Relaxed structures from a DFT study of Ni(dmap)2 adsorbed on Ni/Si-terminated NiSi(111) precovered with 5.2 Cl per nm²

They can include metastable forms and reference structures, such as a clean host or a free molecule. Learned potentials proposed many of the starting structures, and made any amorphous part.

A slab (C10Cl8H24N2Ni57O2Si64), relaxed in rev-vdW-DF2 with the first 68 atoms held:
167
Lattice="12.7812 0 0 -2.3901 12.0786 0 0 0 30" pbc="T T F"
Si 12.391 1.375 6
Si 5.402 4.395 6
Si 11.195 7.415 6
Si 4.207 10.434 6
Ni 7.761 0.351 6.214
Ni 0.773 3.371 6.214
Ni 6.566 6.391 6.214
Ni -0.422 9.41 6.214
Si 2.795 2.331 6.349
Si 8.588 5.351 6.349
Si 1.6 8.37 6.349
Si 7.393 11.39 6.349
Si 8.068 2.721 6.425
Si 1.08 5.741 6.425
Si 6.873 8.76 6.425
Si -0.115 11.78 6.425
Ni 10.09 1.681 6.56
Ni 3.102 4.701 6.56
Ni 8.895 7.721 6.56
Ni 1.907 10.74 6.56
Si 5.46 0.657 6.774
Si 11.253 3.677 6.774
Si 4.265 6.697 6.774
Si 10.058 9.716 6.774
Ni 4.741 2.824 7.511
Ni 10.534 5.844 7.511
Ni 3.546 8.863 7.511
Ni 9.339 11.883 7.511
Ni 1.213 1.257 7.78
Ni 7.007 4.277 7.78
Ni 0.018 7.296 7.78
Ni 5.811 10.316 7.78
Si 7.483 0.404 8.517
Si 0.494 3.424 8.517
Si 6.288 6.443 8.517
Si -0.701 9.463 8.517
Ni 8.646 2.4 8.731
Ni 1.658 5.42 8.731
Ni 7.451 8.439 8.731
Ni 0.463 11.459 8.731
Si 10.668 1.36 8.866
Si 3.16 1.75 8.942
Si 3.68 4.379 8.866
Si 8.953 4.77 8.942
Si 9.473 7.399 8.866
Si 1.965 7.789 8.942
Si 2.485 10.419 8.866
Si 7.758 10.809 8.942
Ni 5.182 0.71 9.077
Ni 10.975 3.73 9.077
Ni 3.987 6.749 9.077
Ni 9.78 9.769 9.077
Si 6.345 2.706 9.291
Si -0.643 5.725 9.291
Si 5.15 8.745 9.291
Si -1.838 11.765 9.291
Ni -0.167 1.853 10.028
Ni 5.627 4.873 10.028
Ni -1.362 7.892 10.028
Ni 4.432 10.912 10.028
Ni 9.087 0.286 10.296
Ni 2.099 3.305 10.296
Ni 7.892 6.325 10.296
Ni 0.903 9.345 10.296
Si 8.368 2.453 11.033
Si 1.38 5.472 11.033
Si 7.173 8.492 11.033
Si 0.185 11.512 11.033
Ni 9.541 4.459 11.18
Ni 8.355 10.485 11.216
Ni 3.745 1.462 11.276
Ni 2.524 7.5 11.288
Si 5.771 0.397 11.416
Si 11.022 0.79 11.427
Si 11.542 3.389 11.421
Si 4.044 3.835 11.393
Si 4.56 6.442 11.409
Si 2.845 9.87 11.401
Ni -0.952 5.74 11.53
Si 9.825 6.844 11.47
Si 10.374 9.412 11.482
Ni -2.132 11.775 11.547
Ni 6.094 2.761 11.597
Ni 4.888 8.793 11.572
Si 1.446 1.718 11.74
Si 7.259 4.745 11.733
Si 0.202 7.776 11.809
Si 6.057 10.786 11.765
Ni -0.463 10.002 12.623
Ni 7.638 0.909 12.738
Ni 0.62 3.943 12.714
Ni 6.438 6.928 12.741
Ni 9.94 2.328 12.841
Ni 2.954 5.356 12.847
Ni 8.757 8.378 12.919
Ni 1.805 11.387 12.864
Si 9.299 4.413 13.525
Ni 11.538 0.444 13.618
Si 3.355 1.321 13.63
Ni 4.456 3.396 13.555
Si 2.133 7.381 13.629
Ni 3.324 9.432 13.564
Si 8.073 10.467 13.557
Ni 10.367 6.488 13.663
Si -0.338 5.649 13.816
Si -1.637 11.549 13.833
Ni 1.032 1.691 13.898
Ni 6.861 4.546 13.858
Ni 5.671 10.656 13.916
Si 6.291 2.254 13.997
Ni -0.229 7.858 14.024
Si 5.214 8.358 13.961
Si 11.793 2.733 14.113
Si 4.849 5.679 14.115
Si 8.144 6.502 14.244
Si 3.639 11.749 14.178
Si 9.346 0.547 14.262
Si 2.317 3.604 14.254
Si 1.24 9.645 14.349
Si 10.376 8.673 14.524
Ni -0.829 10.168 15.3
Cl 7.057 3.211 15.829
Cl 5.913 9.261 15.877
H 0.805 1.14 16.148
Cl 11.447 3.335 16.123
O 1.076 9.78 16.054
H 9.478 11.74 16.081
Cl 4.698 5.895 16.215
O 10.107 8.853 16.191
Cl 5.705 0 16.273
Cl 9.22 0.696 16.349
Cl 2.052 3.893 16.314
Cl 8.035 6.518 16.331
H 3.255 8.099 16.286
H -0.171 7.674 16.355
H 8.287 9.82 16.379
H 2.383 0.699 16.882
H 1.22 6.707 16.901
C 9.244 9.75 16.925
C 1.292 0.614 16.982
C 9.816 11.18 16.967
N -1.487 11.263 16.979
C 0.588 7.59 17.157
C 2.926 8.635 17.183
C 1.438 8.873 17.165
H 3.474 9.58 17.255
H 10.965 6.572 17.418
H 0.965 1.096 17.921
H 9.412 11.707 17.852
H -0.667 5.34 18.032
H 3.184 8.002 18.047
H 1.165 9.444 18.058
C -1.135 6.324 18.245
H 8.371 8.238 18.205
H -1.01 9.586 18.234
C -0.948 10.682 18.231
C 8.959 9.157 18.301
H 0.098 10.995 18.331
N -0.144 7.386 18.407
H 9.882 8.921 18.846
H 8.372 9.878 18.89
H -1.511 11.087 19.091
H 11.054 6.233 19.169
H 1.35 6.162 19.338
C 0.752 7.084 19.518
H 1.449 7.915 19.695
H 0.16 6.938 20.433

A slab (C10Cl8H24N2Ni57O2Si64), relaxed in rev-vdW-DF2 with the first 68 atoms held:
167
Lattice="12.7812 0 0 -2.3901 12.0786 0 0 0 30" pbc="T T F"
Si 12.391 1.375 6
Si 5.402 4.395 6
Si 11.195 7.415 6
Si 4.207 10.434 6
Ni 7.761 0.351 6.214
Ni 0.773 3.371 6.214
Ni 6.566 6.391 6.214
Ni -0.422 9.41 6.214
Si 2.795 2.331 6.349
Si 8.588 5.351 6.349
Si 1.6 8.37 6.349
Si 7.393 11.39 6.349
Si 8.068 2.721 6.425
Si 1.08 5.741 6.425
Si 6.873 8.76 6.425
Si -0.115 11.78 6.425
Ni 10.09 1.681 6.56
Ni 3.102 4.701 6.56
Ni 8.895 7.721 6.56
Ni 1.907 10.74 6.56
Si 5.46 0.657 6.774
Si 11.253 3.677 6.774
Si 4.265 6.697 6.774
Si 10.058 9.716 6.774
Ni 4.741 2.824 7.511
Ni 10.534 5.844 7.511
Ni 3.546 8.863 7.511
Ni 9.339 11.883 7.511
Ni 1.213 1.257 7.78
Ni 7.007 4.277 7.78
Ni 0.018 7.296 7.78
Ni 5.811 10.316 7.78
Si 7.483 0.404 8.517
Si 0.494 3.424 8.517
Si 6.288 6.443 8.517
Si -0.701 9.463 8.517
Ni 8.646 2.4 8.731
Ni 1.658 5.42 8.731
Ni 7.451 8.439 8.731
Ni 0.463 11.459 8.731
Si 10.668 1.36 8.866
Si 3.16 1.75 8.942
Si 3.68 4.379 8.866
Si 8.953 4.77 8.942
Si 9.473 7.399 8.866
Si 1.965 7.789 8.942
Si 2.485 10.419 8.866
Si 7.758 10.809 8.942
Ni 5.182 0.71 9.077
Ni 10.975 3.73 9.077
Ni 3.987 6.749 9.077
Ni 9.78 9.769 9.077
Si 6.345 2.706 9.291
Si -0.643 5.725 9.291
Si 5.15 8.745 9.291
Si -1.838 11.765 9.291
Ni -0.167 1.853 10.028
Ni 5.627 4.873 10.028
Ni -1.362 7.892 10.028
Ni 4.432 10.912 10.028
Ni 9.087 0.286 10.296
Ni 2.099 3.305 10.296
Ni 7.892 6.325 10.296
Ni 0.903 9.345 10.296
Si 8.368 2.453 11.033
Si 1.38 5.472 11.033
Si 7.173 8.492 11.033
Si 0.185 11.512 11.033
Ni 9.541 4.465 11.187
Ni 8.357 10.475 11.22
Ni 3.727 1.471 11.296
Ni 2.522 7.493 11.272
Si 5.758 0.391 11.417
Si 11.029 0.775 11.417
Si 11.539 3.387 11.416
Si 4.047 3.826 11.389
Si 4.551 6.437 11.415
Si 2.843 9.857 11.418
Ni -0.947 5.736 11.525
Si 9.828 6.846 11.458
Si 10.364 9.394 11.498
Ni 6.091 2.748 11.616
Ni 4.878 8.789 11.562
Ni -2.134 11.758 11.558
Si 7.254 4.735 11.731
Si 1.44 1.705 11.75
Si 0.206 7.775 11.8
Si 6.061 10.775 11.767
Ni 7.706 0.896 12.63
Ni -0.483 10.007 12.627
Ni 0.623 3.931 12.697
Ni 6.424 6.905 12.749
Ni 9.941 2.302 12.824
Ni 2.943 5.351 12.829
Ni 1.753 11.409 12.826
Ni 8.743 8.34 12.942
Ni 4.427 3.355 13.545
Si 9.256 4.344 13.53
Ni 11.541 0.433 13.613
Ni 10.353 6.402 13.623
Si 2.133 7.398 13.626
Ni 3.325 9.45 13.613
Si 8.098 10.453 13.559
Ni 6.833 4.442 13.846
Si -0.311 5.651 13.802
Ni 1.032 1.688 13.912
Si 5.267 8.401 13.937
Ni 5.682 10.696 13.942
Si -1.625 11.554 13.871
Si 3.69 11.802 13.943
Si 3.389 1.24 14.043
Si 6.193 2.118 14.041
Ni -0.233 7.855 14.002
Si 11.79 2.735 14.08
Si 4.846 5.621 14.079
Si 2.307 3.596 14.246
Si 8.124 6.422 14.237
Si 9.358 0.565 14.255
Si 1.182 9.689 14.305
Si 10.357 8.523 14.57
Ni -1.003 10.101 15.351
Cl 6.09 9.311 15.848
Cl 6.931 3.098 15.855
O 0.99 9.919 15.983
Cl 11.417 3.406 16.07
Cl 4.577 6.049 16.142
H 12.383 0.718 16.219
Cl 3.751 0.938 16.188
Cl 9.203 0.741 16.344
Cl 1.976 3.973 16.276
Cl 7.923 6.326 16.319
O 10.233 8.357 16.251
H 3.478 8.754 16.259
H 8.942 10.848 16.289
H 0.224 7.649 16.426
H 1.278 0.926 16.827
H 1.809 7.027 16.946
C 0.312 0.442 17.006
H 8.334 8.759 16.956
H 3.379 10.357 17.045
N -1.913 11.045 17.035
C 1.555 9.198 17.133
C 3.061 9.306 17.11
C 1.007 7.76 17.2
C 9.379 8.97 17.235
C 9.5 10.487 17.168
H -1.089 6.242 17.576
H -0.098 0.783 17.974
H 3.482 8.863 18.025
H 1.172 9.749 18
H 9.011 10.929 18.058
H -0.158 11.326 18.148
H 0.318 5.324 18.197
C -1.081 10.738 18.221
H -0.845 9.671 18.274
C -0.353 6.187 18.391
H 9.296 7.266 18.544
N 0.377 7.451 18.483
C 9.63 8.311 18.585
H 10.688 8.313 18.87
H -1.621 11.035 19.14
H -0.888 6.003 19.335
H 2.133 6.633 19.403
H 9.045 8.827 19.361
C 1.347 7.404 19.571
H 1.842 8.378 19.694
H 0.829 7.168 20.512

A slab (C10Cl8H24N2Ni57O2Si64, net moment 0.6 μB), relaxed in rev-vdW-DF2 with the first 68 atoms held:
167
Lattice="12.7812 0 0 -2.3901 12.0786 0 0 0 30" pbc="T T F"
Si 12.391 1.375 6
Si 5.402 4.395 6
Si 11.195 7.415 6
Si 4.207 10.434 6
Ni 7.761 0.351 6.214
Ni 0.773 3.371 6.214
Ni 6.566 6.391 6.214
Ni -0.422 9.41 6.214
Si 2.795 2.331 6.349
Si 8.588 5.351 6.349
Si 1.6 8.37 6.349
Si 7.393 11.39 6.349
Si 8.068 2.721 6.425
Si 1.08 5.741 6.425
Si 6.873 8.76 6.425
Si -0.115 11.78 6.425
Ni 10.09 1.681 6.56
Ni 3.102 4.701 6.56
Ni 8.895 7.721 6.56
Ni 1.907 10.74 6.56
Si 5.46 0.657 6.774
Si 11.253 3.677 6.774
Si 4.265 6.697 6.774
Si 10.058 9.716 6.774
Ni 4.741 2.824 7.511
Ni 10.534 5.844 7.511
Ni 3.546 8.863 7.511
Ni 9.339 11.883 7.511
Ni 1.213 1.257 7.78
Ni 7.007 4.277 7.78
Ni 0.018 7.296 7.78
Ni 5.811 10.316 7.78
Si 7.483 0.404 8.517
Si 0.494 3.424 8.517
Si 6.288 6.443 8.517
Si -0.701 9.463 8.517
Ni 8.646 2.4 8.731
Ni 1.658 5.42 8.731
Ni 7.451 8.439 8.731
Ni 0.463 11.459 8.731
Si 10.668 1.36 8.866
Si 3.16 1.75 8.942
Si 3.68 4.379 8.866
Si 8.953 4.77 8.942
Si 9.473 7.399 8.866
Si 1.965 7.789 8.942
Si 2.485 10.419 8.866
Si 7.758 10.809 8.942
Ni 5.182 0.71 9.077
Ni 10.975 3.73 9.077
Ni 3.987 6.749 9.077
Ni 9.78 9.769 9.077
Si 6.345 2.706 9.291
Si -0.643 5.725 9.291
Si 5.15 8.745 9.291
Si -1.838 11.765 9.291
Ni -0.167 1.853 10.028
Ni 5.627 4.873 10.028
Ni -1.362 7.892 10.028
Ni 4.432 10.912 10.028
Ni 9.087 0.286 10.296
Ni 2.099 3.305 10.296
Ni 7.892 6.325 10.296
Ni 0.903 9.345 10.296
Si 8.368 2.453 11.033
Si 1.38 5.472 11.033
Si 7.173 8.492 11.033
Si 0.185 11.512 11.033
Ni 3.73 1.448 11.242
Ni 9.525 4.467 11.241
Ni 2.533 7.489 11.24
Ni 8.327 10.508 11.246
Si 5.754 0.373 11.429
Si 11.031 0.795 11.45
Si 11.549 3.393 11.428
Si 4.044 3.814 11.445
Si 4.557 6.415 11.424
Si 9.837 6.835 11.45
Si 10.353 9.433 11.43
Ni 6.054 2.717 11.535
Ni -0.934 5.737 11.537
Ni 4.856 8.759 11.533
Si 2.846 9.854 11.451
Ni -2.13 11.776 11.538
Si 1.439 1.707 11.759
Si 7.236 4.724 11.756
Si 0.243 7.749 11.763
Si 6.038 10.767 11.761
Ni 7.637 0.913 12.716
Ni 0.648 3.933 12.719
Ni 6.445 6.948 12.71
Ni -0.547 9.972 12.723
Ni 9.96 2.346 12.847
Ni 2.967 5.365 12.841
Ni 1.776 11.405 12.849
Ni 8.763 8.387 12.852
Ni 11.557 0.42 13.641
Si 3.388 1.367 13.623
Ni 4.574 3.435 13.633
Si 9.188 4.387 13.623
Ni 10.369 6.458 13.637
Si 2.194 7.412 13.623
Ni 3.381 9.481 13.64
Si 7.987 10.432 13.63
Si 5.46 8.617 13.829
Ni 1.073 1.727 13.934
Si 6.641 2.565 13.851
Ni 6.87 4.743 13.93
Si -0.342 5.591 13.852
Ni -0.119 7.772 13.94
Ni 5.672 10.796 13.939
Si -1.548 11.625 13.855
Si 11.819 2.722 14.128
Si 4.836 5.736 14.095
Si 10.621 8.758 14.132
Si 3.634 11.784 14.131
Si 9.372 0.615 14.278
Si 2.391 3.623 14.264
Si 8.184 6.637 14.262
Si 1.196 9.67 14.28
Cl 5.675 0.406 16.121
Cl 11.513 3.393 16.124
Cl 4.493 6.443 16.086
Cl 10.294 9.395 16.141
Cl 9.148 0.922 16.344
Cl 2.165 3.85 16.335
Cl 7.932 6.818 16.338
Cl 0.975 9.913 16.346
H 5.484 9.045 16.85
H 5.353 10.76 17.361
C 5.108 9.72 17.628
H 1.764 6.598 17.699
H 4.022 9.598 17.718
H 7.518 9.093 17.804
H 5.95 4.89 18.104
H 3.723 5.202 18.293
H 9.509 7.854 18.665
C 1.54 6.67 18.774
C 7.244 9.479 18.796
H 0.989 7.604 18.95
N 5.752 9.373 18.918
H 7.551 10.539 18.858
H 0.893 5.824 19.056
C 6.011 4.756 19.191
O 3.639 7.771 19.194
H 5.758 3.712 19.446
C 3.658 5.41 19.369
Ni 5.405 7.533 19.412
H 7.025 4.997 19.529
C 2.833 6.67 19.581
C 9.343 8.334 19.639
H 9.913 9.276 19.668
H 5.421 11.317 19.704
O 7.145 7.36 19.835
H 3.249 4.517 19.876
N 5.053 5.674 19.852
C 7.858 8.587 19.861
C 5.23 10.265 19.979
H 4.151 10.095 20.075
H 9.729 7.671 20.427
H 2.576 6.771 20.66
H 7.729 9.06 20.861
H 5.724 10.042 20.933
C 5.153 5.522 21.322
H 4.947 4.474 21.604
H 6.166 5.802 21.634
H 4.424 6.178 21.814

A slab (C10Cl8H24N2Ni57O2Si64, net moment 0.6 μB), relaxed in rev-vdW-DF2 with the first 68 atoms held:
167
Lattice="12.7812 0 0 -2.3901 12.0786 0 0 0 30" pbc="T T F"
Si 12.391 1.375 6
Si 5.402 4.395 6
Si 11.196 7.415 6
Si 4.207 10.434 6
Ni 7.761 0.351 6.214
Ni 0.773 3.371 6.214
Ni 6.566 6.391 6.214
Ni -0.422 9.41 6.214
Si 2.795 2.331 6.349
Si 8.588 5.351 6.349
Si 1.6 8.37 6.349
Si 7.393 11.39 6.349
Si 8.068 2.721 6.425
Si 1.08 5.741 6.425
Si 6.873 8.76 6.425
Si -0.115 11.78 6.425
Ni 10.09 1.681 6.56
Ni 3.102 4.701 6.56
Ni 8.895 7.72 6.56
Ni 1.907 10.74 6.56
Si 5.46 0.657 6.774
Si 11.253 3.677 6.774
Si 4.265 6.697 6.774
Si 10.058 9.716 6.774
Ni 4.741 2.824 7.511
Ni 10.534 5.844 7.511
Ni 3.546 8.863 7.511
Ni 9.339 11.883 7.511
Ni 1.213 1.257 7.78
Ni 7.006 4.277 7.78
Ni 0.018 7.296 7.78
Ni 5.811 10.316 7.78
Si 7.483 0.404 8.517
Si 0.494 3.424 8.517
Si 6.288 6.444 8.517
Si -0.7 9.463 8.517
Ni 8.646 2.4 8.731
Ni 1.658 5.42 8.731
Ni 7.451 8.439 8.731
Ni 0.463 11.459 8.731
Si 10.668 1.36 8.866
Si 3.16 1.75 8.942
Si 3.68 4.38 8.866
Si 8.953 4.77 8.942
Si 9.473 7.399 8.866
Si 1.965 7.789 8.942
Si 2.485 10.419 8.866
Si 7.758 10.809 8.942
Ni 5.182 0.71 9.077
Ni 10.975 3.73 9.077
Ni 3.987 6.749 9.077
Ni 9.78 9.769 9.077
Si 6.345 2.706 9.291
Si -0.643 5.725 9.291
Si 5.15 8.745 9.291
Si -1.838 11.765 9.291
Ni -0.166 1.853 10.028
Ni 5.627 4.873 10.028
Ni -1.362 7.892 10.028
Ni 4.432 10.912 10.028
Ni 9.087 0.286 10.296
Ni 2.099 3.306 10.296
Ni 7.892 6.325 10.296
Ni 0.904 9.345 10.296
Si 8.368 2.453 11.033
Si 1.38 5.472 11.033
Si 7.173 8.492 11.033
Si 0.185 11.512 11.033
Ni 3.73 1.449 11.242
Ni 9.525 4.468 11.241
Ni 2.533 7.489 11.24
Ni 8.328 10.508 11.246
Si 5.755 0.373 11.429
Si 11.031 0.796 11.45
Si 11.55 3.394 11.428
Si 4.044 3.815 11.445
Si 4.557 6.415 11.424
Si 10.353 9.433 11.43
Ni 6.054 2.718 11.535
Ni -0.934 5.738 11.537
Si 9.836 6.835 11.451
Ni 4.856 8.76 11.533
Si 2.846 9.855 11.451
Ni -2.13 11.777 11.538
Si 1.439 1.708 11.76
Si 7.236 4.725 11.756
Si 0.243 7.749 11.763
Si 6.038 10.768 11.761
Ni 7.638 0.914 12.715
Ni 0.649 3.933 12.719
Ni 6.446 6.948 12.71
Ni -0.547 9.973 12.722
Ni 9.961 2.348 12.846
Ni 2.967 5.366 12.842
Ni 1.776 11.406 12.847
Ni 8.763 8.388 12.854
Ni 11.557 0.421 13.641
Si 3.387 1.368 13.623
Ni 4.574 3.435 13.632
Si 9.189 4.388 13.623
Ni 10.37 6.459 13.638
Si 2.195 7.414 13.624
Ni 3.382 9.482 13.641
Si 7.986 10.434 13.631
Si 6.643 2.567 13.849
Si 5.46 8.619 13.825
Ni 1.074 1.729 13.934
Ni 6.871 4.745 13.931
Si -0.34 5.593 13.852
Ni -0.119 7.774 13.941
Ni 5.672 10.798 13.938
Si -1.547 11.626 13.855
Si 11.819 2.723 14.128
Si 4.837 5.735 14.095
Si 10.622 8.759 14.133
Si 3.633 11.786 14.13
Si 9.371 0.618 14.278
Si 2.392 3.625 14.266
Si 8.184 6.639 14.264
Si 1.196 9.673 14.28
Cl 5.669 0.424 16.114
Cl 11.515 3.399 16.122
Cl 4.498 6.434 16.088
Cl 10.296 9.399 16.141
Cl 9.146 0.94 16.342
Cl 2.169 3.855 16.338
Cl 7.934 6.824 16.341
Cl 0.976 9.927 16.344
H 5.499 9.012 16.793
H 5.368 10.754 17.209
C 5.111 9.73 17.525
H 4.023 9.62 17.599
H 1.757 6.643 17.657
H 7.513 9.124 17.77
H 5.933 4.95 18.194
H 3.702 5.269 18.331
C 1.513 6.75 18.724
H 9.481 7.913 18.705
C 7.223 9.548 18.743
N 5.729 9.449 18.842
H 7.531 10.609 18.769
H 0.958 7.689 18.859
H 0.862 5.913 19.022
O 3.605 7.864 19.148
C 5.973 4.85 19.286
C 3.618 5.511 19.399
Ni 5.368 7.632 19.404
H 5.384 11.429 19.523
H 5.714 3.815 19.57
H 6.981 5.102 19.636
C 2.791 6.778 19.555
C 9.305 8.43 19.659
H 9.877 9.37 19.66
C 7.817 8.696 19.85
C 5.188 10.393 19.848
H 3.199 4.635 19.927
N 5.005 5.79 19.899
O 7.1 7.47 19.859
H 4.108 10.227 19.933
H 9.677 7.795 20.475
H 2.513 6.914 20.625
H 7.674 9.206 20.829
H 5.666 10.218 20.82
C 5.077 5.688 21.375
H 4.864 4.65 21.688
H 6.084 5.977 21.696
H 4.34 6.361 21.83

A slab (C10Cl8H24N2Ni57O2Si64), relaxed in rev-vdW-DF2 with the first 68 atoms held:
167
Lattice="12.7812 0 0 -2.3901 12.0786 0 0 0 30" pbc="T T F"
Si 12.391 1.375 6
Si 5.402 4.395 6
Si 11.195 7.415 6
Si 4.207 10.434 6
Ni 7.761 0.351 6.214
Ni 0.773 3.371 6.214
Ni 6.566 6.391 6.214
Ni -0.422 9.41 6.214
Si 2.795 2.331 6.349
Si 8.588 5.351 6.349
Si 1.6 8.37 6.349
Si 7.393 11.39 6.349
Si 8.068 2.721 6.425
Si 1.08 5.741 6.425
Si 6.873 8.76 6.425
Si -0.115 11.78 6.425
Ni 10.09 1.681 6.56
Ni 3.102 4.701 6.56
Ni 8.895 7.721 6.56
Ni 1.907 10.74 6.56
Si 5.46 0.657 6.774
Si 11.253 3.677 6.774
Si 4.265 6.697 6.774
Si 10.058 9.716 6.774
Ni 4.741 2.824 7.511
Ni 10.534 5.844 7.511
Ni 3.546 8.863 7.511
Ni 9.339 11.883 7.511
Ni 1.213 1.257 7.78
Ni 7.007 4.277 7.78
Ni 0.018 7.296 7.78
Ni 5.811 10.316 7.78
Si 7.483 0.404 8.517
Si 0.494 3.424 8.517
Si 6.288 6.443 8.517
Si -0.701 9.463 8.517
Ni 8.646 2.4 8.731
Ni 1.658 5.42 8.731
Ni 7.451 8.439 8.731
Ni 0.463 11.459 8.731
Si 10.668 1.36 8.866
Si 3.16 1.75 8.942
Si 3.68 4.379 8.866
Si 8.953 4.77 8.942
Si 9.473 7.399 8.866
Si 1.965 7.789 8.942
Si 2.485 10.419 8.866
Si 7.758 10.809 8.942
Ni 5.182 0.71 9.077
Ni 10.975 3.73 9.077
Ni 3.987 6.749 9.077
Ni 9.78 9.769 9.077
Si 6.345 2.706 9.291
Si -0.643 5.725 9.291
Si 5.15 8.745 9.291
Si -1.838 11.765 9.291
Ni -0.167 1.853 10.028
Ni 5.627 4.873 10.028
Ni -1.362 7.892 10.028
Ni 4.432 10.912 10.028
Ni 9.087 0.286 10.296
Ni 2.099 3.305 10.296
Ni 7.892 6.325 10.296
Ni 0.903 9.345 10.296
Si 8.368 2.453 11.033
Si 1.38 5.472 11.033
Si 7.173 8.492 11.033
Si 0.185 11.512 11.033
Ni 9.558 4.476 11.191
Si 11.045 0.775 11.346
Ni 3.758 1.455 11.269
Ni 2.534 7.497 11.257
Ni 8.305 10.52 11.324
Si 5.778 0.396 11.394
Si 11.58 3.425 11.395
Si 4.045 3.821 11.39
Si 4.551 6.416 11.422
Si 9.824 6.859 11.438
Si 10.333 9.444 11.426
Si 2.84 9.87 11.414
Ni 4.848 8.746 11.501
Ni 6.088 2.766 11.616
Ni -0.922 5.757 11.565
Ni -2.093 11.792 11.596
Si 7.276 4.734 11.74
Si 1.45 1.722 11.793
Si 0.239 7.767 11.768
Si 5.99 10.784 11.817
Ni 7.653 0.925 12.683
Ni 9.913 2.307 12.731
Ni 0.686 3.919 12.706
Ni 6.46 6.913 12.689
Ni -0.528 9.958 12.703
Ni 2.962 5.333 12.827
Ni 8.723 8.399 12.907
Ni 1.763 11.39 12.858
Ni 11.429 0.325 13.502
Si 9.263 4.374 13.526
Ni 3.381 9.411 13.531
Si 3.414 1.363 13.614
Ni 4.46 3.433 13.589
Ni 10.331 6.441 13.592
Si 2.19 7.352 13.64
Si 11.801 2.575 13.822
Si 5.509 8.622 13.764
Ni 6.875 4.536 13.884
Ni -0.131 7.694 13.934
Ni 1.063 1.542 13.99
Si -0.458 5.478 13.967
Si 4.892 5.708 14.007
Ni 5.645 10.816 14.023
Si -1.948 11.249 14
Si 6.254 2.232 14.054
Si 8.011 10.343 14.114
Si 3.617 11.875 14.062
Si 8.148 6.533 14.246
Si 10.622 8.766 14.156
Si 1.221 9.595 14.237
Si 9.34 0.673 14.269
Si 2.342 3.609 14.322
Ni 0.031 3.733 15.315
O 9.183 1.214 15.817
Cl 1.136 0.124 15.934
Cl 6.917 3.252 15.917
H 9.821 3.554 15.938
O 2.03 3.913 15.963
Cl 4.694 6.551 15.97
Cl 4.325 11.388 16.088
Cl 8.033 6.666 16.329
Cl 10.936 8.574 16.269
Cl 1.245 9.822 16.32
Cl 8.042 10.136 16.26
H 11.153 1.161 16.463
H 10.827 5.629 16.611
H 3.95 4.163 16.661
C 10.177 1.579 16.782
C 10.262 3.121 16.849
N 11.635 3.7 16.994
C 2.956 4.009 17.106
H 2.376 6.092 17.304
H 2.365 1.947 17.359
C 11.46 5.135 17.357
H -0.345 5.637 17.387
H 9.655 3.482 17.701
H 3.665 0.137 17.834
H -0.236 1.97 17.842
C 2.993 2.68 17.885
C 2.563 5.217 17.94
N 4.334 2.124 17.985
H 7.263 11.961 18.015
C 9.738 0.971 18.109
C -0.427 3.02 18.095
H 0.528 3.52 18.261
H 10.974 5.215 18.347
H 8.753 1.379 18.383
H 5.308 3.957 18.388
H 5.297 0.337 18.516
C 4.283 0.76 18.495
H 1.672 5.026 18.554
H 3.384 5.466 18.628
C 5.199 2.95 18.815
H 10.449 1.201 18.915
H 6.2 2.498 18.861
H 2.551 2.821 18.904
H 11.762 3.076 19.026
H 3.861 0.711 19.526
H 4.809 3.047 19.856
